Relaxed structures from a DFT study of Si on Al's site near the interface of Al2O3 on Si(001)

They can include metastable forms and reference structures, such as a clean host or a free molecule. Learned potentials proposed many of the starting structures, and made any amorphous part.

A periodic cell (Al107H8O186Si209, charge +1), relaxed in HSE06:
510
Lattice="10.8885 10.8885 0 -10.8885 10.8885 0 0.0498 0.3116 31.9149" pbc="T T T"
O 1.419 4.265 0.067
O -6.865 7.127 0.11
O 3.98 7.117 0.102
O -1.481 12.431 0.225
Si 0.229 5.345 0.535
Si 5.067 5.965 0.537
Si 6.005 10.438 0.493
Si -4.924 10.466 0.534
Si 0.227 16.208 0.516
Si -2.514 2.635 0.555
Si -5.775 5.98 0.562
Si -0.296 11.402 0.588
Si -2.649 13.493 0.634
Si 2.57 14.124 0.642
Si -0.203 0.495 0.685
Si 2.531 3.22 0.731
Si -7.858 8.281 0.724
Si 2.963 8.282 0.666
Si -3.178 8.82 0.669
Si 7.727 8.787 0.661
Si 1.359 6.992 1.831
Si 6.773 7.005 1.842
Si 6.863 12.256 1.817
Si 1.38 17.863 1.806
Si -1.338 4.217 1.881
Si -4.101 7.032 1.871
Si -1.377 9.726 1.866
Si 4.26 9.702 1.944
Si 9.482 9.739 1.884
Si -4.143 12.282 1.909
Si 1.352 12.506 1.874
Si -1.324 15.046 1.877
Si 1.404 1.585 1.993
Si 4.072 4.385 1.998
Si -6.608 9.694 2.03
Si 4.076 15.282 1.97
Si 5.489 13.747 3.13
Si -2.689 16.51 3.149
Si -2.708 5.627 3.177
Si -0.002 8.337 3.186
Si 2.799 11.103 3.164
Si -5.453 13.764 3.213
Si 0.011 19.222 3.17
Si -0.021 2.898 3.337
Si 2.679 5.693 3.329
Si -8.076 11.066 3.259
Si -2.702 11.055 3.319
Si 8.186 11.06 3.346
Si -0.004 13.766 3.334
Si 2.684 16.565 3.328
Si -5.37 8.299 3.405
Si 5.492 8.305 3.35
Si -4.06 4.237 4.534
Si 1.4 9.715 4.519
Si -4.042 15.129 4.539
Si -1.351 6.98 4.579
Si -9.492 9.684 4.557
Si -6.785 12.449 4.644
Si 4.122 12.446 4.568
Si -1.355 17.87 4.561
Si -1.347 1.529 4.688
Si 1.359 4.275 4.66
Si -6.803 6.978 4.688
Si 4.087 6.989 4.677
Si -4.013 9.68 4.707
Si 6.848 9.668 4.684
Si -1.348 12.403 4.675
Si 1.362 15.152 4.654
Si 5.483 5.586 5.945
Si 0.047 0.141 5.965
Si -2.725 2.913 5.982
Si 2.729 2.897 5.998
Si -5.415 5.573 5.955
Si -0.003 5.635 5.989
Si -2.664 8.307 6.021
Si 8.216 8.309 6.002
Si -8.162 8.353 5.994
Si 2.726 8.376 5.969
Si 0.055 11.032 5.955
Si -5.415 11.069 5.998
Si 5.459 11.071 5.971
Si -2.711 13.799 5.978
Si 2.757 13.778 5.963
Si -0.001 16.524 5.975
Si 1.384 1.507 7.346
Si 4.124 4.246 7.323
Si -1.351 4.258 7.346
Si -4.057 6.935 7.335
Si 6.834 6.94 7.332
Si 1.385 6.993 7.335
Si -6.786 9.697 7.348
Si -1.289 9.683 7.339
Si 4.097 9.706 7.336
Si 9.584 9.681 7.336
Si 1.399 12.4 7.323
Si 6.824 12.421 7.346
Si -1.343 15.148 7.338
Si 4.119 15.123 7.325
Si 1.379 17.866 7.345
Si -4.05 12.427 7.354
Si 0.009 2.869 8.696
Si -2.699 5.602 8.719
Si 2.768 5.611 8.676
Si -5.418 8.313 8.69
Si 0.043 8.339 8.715
Si 5.47 8.322 8.68
Si -8.148 11.036 8.714
Si -2.661 11.047 8.687
Si 2.741 11.043 8.707
Si 8.215 11.045 8.686
Si -5.422 13.786 8.7
Si 0.023 13.761 8.681
Si 5.461 13.78 8.702
Si -2.692 16.492 8.711
Si 2.763 16.486 8.681
Si 0.035 19.225 8.711
Si 1.399 4.236 10.023
Si -1.331 6.986 10.05
Si -4.023 9.671 10.032
Si 6.857 9.67 10.036
Si -6.774 12.402 10.033
Si 4.11 12.403 10.038
Si 1.395 15.12 10.029
Si -1.334 1.505 10.091
Si -4.055 4.232 10.068
Si -6.764 6.941 10.066
Si 4.131 6.95 10.062
Si -9.504 9.676 10.092
Si 1.389 9.685 10.091
Si -1.32 12.401 10.083
Si -4.044 15.124 10.063
Si -1.331 17.873 10.052
Si 2.74 2.847 11.385
Si -2.727 2.857 11.44
Si -5.368 5.608 11.446
Si 0.039 5.614 11.363
Si -8.139 8.289 11.421
Si -2.683 8.321 11.441
Si 2.757 8.3 11.416
Si 8.203 8.32 11.44
Si -5.371 11.065 11.359
Si 5.512 11.065 11.364
Si 2.735 13.736 11.39
Si -2.713 13.751 11.437
Si -5.355 16.503 11.437
Si 0.037 16.5 11.368
Si 0.021 0.136 11.477
Si 0.025 11.033 11.476
Si -1.351 4.284 12.695
Si -6.708 9.679 12.662
Si 4.178 9.685 12.673
Si -6.719 15.058 12.684
Si 4.15 15.058 12.7
Si -1.349 15.176 12.711
Si 1.403 1.51 12.811
Si 1.381 6.931 12.771
Si -1.365 9.678 12.848
Si -4.058 12.37 12.826
Si 1.401 12.403 12.817
Si 6.82 12.367 12.835
Si 1.375 17.81 12.784
Si -3.993 6.959 12.851
Si 9.517 9.672 12.852
Si -3.983 17.843 12.855
Si 2.825 5.507 13.986
Si 2.809 16.391 14.021
Si -0.055 2.932 14.052
Si -5.376 8.412 14.101
Si 5.524 8.412 14.094
Si -8.026 10.976 14.06
Si 2.853 10.983 14.071
Si -0.049 13.824 14.065
Si -2.612 5.559 14.216
Si -0.006 8.27 14.162
Si -5.428 13.748 14.167
Si 5.439 13.74 14.173
Si -2.609 16.447 14.24
Si -0.019 19.145 14.169
Si -2.742 11.029 14.266
Si 8.147 11.03 14.272
Si 4.161 6.941 15.24
Si 1.451 4.174 15.338
Si -6.745 6.951 15.262
Si -9.447 9.644 15.353
Si 1.45 9.648 15.376
Si 1.437 15.057 15.388
Si -1.392 1.644 15.521
Si -6.771 12.351 15.55
Si -1.386 12.523 15.514
Si 6.836 15.07 15.52
Si 4.098 12.346 15.574
Si -4.038 15.059 15.55
Si -1.283 6.925 15.666
Si -4.122 9.674 15.701
Si 6.772 9.665 15.702
Si -1.28 17.807 15.703
Si -10.414 11.476 16.384
Si 0.459 11.464 16.417
Si -8.723 13.156 16.541
Si -5.191 5.886 16.633
Si 5.7 5.884 16.636
Si 2.698 8.101 16.607
Si 2.148 13.143 16.581
Si 2.659 18.993 16.618
Si 0.533 5.786 16.734
Si 0.518 16.653 16.809
Si -2.914 8.084 16.996
Si 7.947 13.602 17.037
Si -2.916 18.975 17.023
Si -5.27 11.316 17.093
Si 5.607 11.287 17.09
Si -2.896 13.588 17.063
O 1.582 6.996 17.154
O 1.572 17.87 17.185
O -4.031 6.891 17.27
O -4.028 17.774 17.282
O -3.887 12.246 17.539
O 6.963 12.254 17.509
H 4.909 5.35 17.762
O -7.314 8.706 17.789
O 3.653 8.654 17.776
H -10.703 11.186 17.821
H 4.933 16.222 17.77
H 0.133 11.216 17.855
O 0.456 5.006 18.177
O -8.708 13.216 18.206
O 2.154 13.194 18.259
O 0.447 15.883 18.267
O -2.376 8.738 18.367
O 8.486 8.754 18.399
O -2.633 3.323 18.476
O -2.524 14.174 18.502
O 5.239 11.205 18.746
O -5.679 11.268 18.731
Al 1.072 3.586 19.217
O 1.598 9.981 19.212
O -9.366 9.992 19.298
Al -9.279 11.706 19.26
Al 1.66 11.688 19.298
Al 1.087 14.447 19.304
Al 3.805 8.211 19.429
Al -7.165 8.252 19.438
Al -3.849 11.756 19.43
Al 7.04 11.766 19.398
O 2.512 4.623 19.582
O -5.466 7.596 19.568
O 5.506 7.567 19.601
O 8.793 11.475 19.592
O 2.534 15.497 19.61
O 0.349 2.021 19.667
Al 1.191 5.996 19.702
O -2.096 11.469 19.703
O -2.969 5.603 19.848
O 0.416 12.85 19.848
O -5.465 15.559 19.821
Al 1.201 16.877 19.785
O 2.3 7.42 19.946
Al -2.254 9.588 19.906
Al 8.671 9.621 19.93
O 5.439 15.547 19.854
O -2.911 16.43 19.883
Al -4.633 6.14 19.999
O -0.157 7.167 20.047
Al -4.577 16.978 20.029
O 2.272 18.319 20.019
Al -3.277 3.761 20.14
O -0.16 18.029 20.13
Al 0.931 8.71 20.22
Al -3.145 14.598 20.176
O -3.988 10.117 20.302
O 6.572 13.149 20.331
O 6.943 10.177 20.411
Al 4.497 11.031 20.432
Al -6.456 11.077 20.384
O -4.246 13.17 20.352
Al 0.882 19.63 20.369
O 0.285 4.652 20.539
O -7.988 11.935 20.479
Al -1.052 1.591 20.614
Al 3.917 4.396 20.558
O -0.642 9.597 20.637
O 2.923 11.834 20.563
Al 3.927 15.261 20.601
Al -1.737 6.599 20.665
O 4.343 9.332 20.703
O -6.602 9.383 20.685
O 0.367 15.487 20.664
Al -1.731 17.477 20.725
Al -1.004 12.377 20.758
O -0.697 20.477 20.794
Al 6.101 8.641 20.968
Al -4.887 8.669 20.96
O -1.82 3.118 21.137
O -2.738 8.094 21.082
O -2.774 18.952 21.075
O -1.741 13.942 21.249
O -6.733 13.905 21.629
O -4.789 6.645 21.744
O 4.129 13.86 21.653
O 6.18 6.561 21.781
O -5.639 11.616 21.875
O -0.271 0.916 22.027
O 3.443 5.476 21.984
O 1.407 9.132 22.029
O 5.225 11.583 21.97
Al -8.073 12.791 22.028
O 6.948 14.935 22.038
O 3.42 16.314 22.038
Al -0.414 4.427 22.119
Al 2.865 12.676 22.114
Al -5.018 13.388 22.078
Al 5.87 13.369 22.08
O -3.896 14.902 22.091
O 1.386 20.079 22.116
O -1.761 5.689 22.207
O -0.264 11.641 22.239
Al -0.426 15.276 22.207
O 1.542 3.123 22.343
Al -0.254 9.843 22.322
O -1.761 16.531 22.254
O 1.585 13.836 22.548
Al -0.247 20.906 22.507
Al 4.72 6.402 22.726
O -4.657 9.111 22.73
O 6.315 9.083 22.719
Al 4.656 17.345 22.732
Al -4.25 10.907 22.817
Al 6.784 10.885 22.801
Al -2.53 3.12 22.941
Al -2.699 8.433 22.89
O 7.406 12.543 22.886
Al -2.609 19.284 22.885
Al 2.206 4.634 22.954
O 0.759 5.608 23.024
O -2.497 10.232 23.045
O -3.498 12.518 22.984
Al -2.541 13.973 23.042
Al 2.223 15.428 23.026
Al -3.65 5.56 23.076
Al -3.613 16.433 23.122
O 0.766 16.392 23.138
O 4.083 7.916 23.21
O -6.91 7.954 23.235
O -0.858 8.343 23.183
O 8.475 10.185 23.176
O -0.835 19.121 23.168
Al 2.532 8.71 23.279
O -8.707 11.793 23.306
O -0.789 3.165 23.406
Al -8.463 8.755 23.419
O 2.157 11.57 23.413
Al 0.449 1.8 23.479
O -0.779 13.993 23.527
Al 0.414 12.618 23.67
Al 0.068 6.992 23.91
O -3.223 7.12 23.933
O 5.52 16.452 23.938
O -5.576 13.602 23.971
O 5.36 13.654 23.966
O -5.353 16.412 23.978
Al 0.069 17.833 23.977
O -3.183 18.01 23.972
Al 5.137 9.147 24.205
O -0.088 21.693 24.231
O -2.892 4.354 24.283
Al -5.931 9.176 24.265
O 3.013 4.126 24.413
O -2.873 15.226 24.353
O 1.547 7.858 24.48
O -5.147 10.82 24.456
O 5.977 10.77 24.452
O 3.058 14.959 24.497
O 3.358 9.74 24.552
O 1.497 18.711 24.604
O -7.681 9.775 24.686
Al -2.114 10.679 24.713
Al -6.119 15.074 24.714
Al 9.177 10.494 24.812
O -0.461 11.235 24.808
Al 4.825 15.124 24.76
Si 2.536 11.233 25.007
Al 5.38 12.282 25.026
Al -8.749 11.332 25.063
Al -5.806 12.298 25.099
O 1.043 2.065 25.267
O -0.618 6.214 25.321
O 1.352 12.792 25.362
O -0.599 17.052 25.397
O -2.618 9.178 25.463
Al -2.002 5.114 25.565
Al -3.574 7.686 25.61
O -5.275 8.246 25.633
O 5.756 8.271 25.618
O 3.772 12.049 25.56
Al -1.986 15.988 25.638
Al 7.449 7.69 25.656
O 8.599 9.06 25.668
O -7.449 12.463 25.673
Al 2.315 3.165 25.828
Al 2.298 14.188 25.944
Al 2.087 8.405 26.111
O 1.636 10.291 26.133
O 8.616 11.507 26.166
O -2.64 11.558 26.153
Al 1.981 19.323 26.241
O -3.171 6.125 26.414
O -9.434 10.234 26.441
O 1.849 4.951 26.512
O 6.056 13.017 26.489
O -6.39 15.27 26.479
O 4.632 15.434 26.513
O -3.147 17.006 26.469
Al 0.043 11.153 26.576
O -5.076 12.954 26.594
O 1.834 15.836 26.567
O 3.524 7.455 26.719
O -0.987 4.297 26.79
Al 0.286 5.815 26.897
O -1 15.21 26.913
O 3.421 18.319 26.859
Al 3.388 5.723 27.027
Al 0.303 16.659 26.997
O 0.847 7.601 27.069
Al -2.768 9.857 27.19
Al 7.471 12.307 27.203
Al 3.356 16.573 27.191
O 0.763 18.443 27.217
Al 8.277 9.784 27.326
Al -3.644 12.329 27.304
Al -5.762 8.122 27.424
Al 5.26 8.155 27.404
O -0.956 9.844 27.419
O 3.136 13.659 27.399
O -3.607 8.339 27.566
O 7.28 8.321 27.626
Al 4.937 13.883 27.622
Al -10.46 10.909 27.741
O -8.156 13.815 27.716
Al -6.2 13.81 27.7
O -0.193 12.458 27.804
Al -1.146 3.074 28.002
Al -1.204 13.89 28.016
O -0.923 20.655 27.96
Al -3.223 6.672 28.13
Al -0.271 8.37 28.224
O 7.152 10.92 28.205
O 8.04 13.603 28.193
Al -3.26 17.508 28.189
O -0.233 1.588 28.325
O -5.184 6.643 28.327
O 5.711 6.602 28.308
O 4.753 9.499 28.32
O -3.87 10.91 28.276
O -2.914 13.563 28.256
O -1.374 7.001 28.398
O -6.212 9.466 28.367
Al -0.253 19.071 28.529
O 0.56 5.307 28.649
O -1.497 17.865 28.612
O 3.329 5.324 28.809
O -6.468 12.29 28.805
O 4.708 12.346 28.764
Al 2.987 12.577 28.775
O 0.547 16.308 28.829
Al 1.918 4.242 28.856
O -9.088 10.977 28.942
O 5.725 14.799 28.939
O 1.837 11.33 29.044
Al -8.194 12.471 28.956
O -5.297 14.721 28.96
O 3.325 16.215 28.999
Al 5.558 10.792 29.106
Al -5.466 10.771 29.167
O -2.828 5.346 29.279
O -2.853 16.071 29.259
Al 4.994 5.459 29.422
Al 7.394 14.639 29.535
Al 5.064 16.368 29.462
Al -0.999 5.564 29.586
O 0.445 8.859 29.648
Al 0.466 12.695 29.574
O -0.663 14.178 29.643
Al -3.641 14.551 29.58
Al -1.086 16.359 29.624
O -0.927 3.609 29.682
O 1.939 13.742 29.67
Al 1.82 15.502 29.723
O 1.667 2.755 29.885
O 0.56 19.517 29.927
Al -0.021 2.149 30.195
Al 1.373 10.107 30.249
Al -9.491 9.995 30.397
O 5.753 10.881 30.83
O -5.244 10.939 30.882
O 0.301 11.462 30.938
O -10.479 11.388 31.04
O -5.385 16.494 31.038
O 5.568 16.494 31.082
O -0.537 6.118 31.153
H -2.756 8.735 31.194
H 8.2 8.722 31.195
O 7.575 14.144 31.154
O -3.388 14.174 31.206
O -0.659 16.904 31.2
O 2.474 9.581 31.438
O -8.279 9.649 31.521
H 3.454 13.789 31.517
H -7.504 13.781 31.569
O 1.604 15.572 31.629
O -1.095 2.045 31.882
